Simulation summary

Calculations on a single germanium impurity atom in FeIr$_{2}$ in #71 with r2SCAN yield a ΔH$_{sol}$(Ge) of -0.14 eV, a solution energy of Ge at the solubility limit of 0.50 eV and a Ge solute misfit volume ΔV of 0.4 Å³. With r2SCAN, we obtain for a single germanium impurity atom in orthorhombic tungsten hemicarbide a ΔH$_{sol}$(Ge) of 3.35 eV, a solution energy of Ge at the solubility limit of 3.35 eV and a Ge solute misfit volume ΔV of 0.7 Å³. With r2SCAN, we obtain for a single germanium impurity atom in B$_{2}$Ir$_{3}$ in #43 a ΔH$_{sol}$(Ge) of 1.09 eV, a solution energy of Ge at the solubility limit of 1.76 eV and a Ge solute misfit volume ΔV of 1.0 Å³.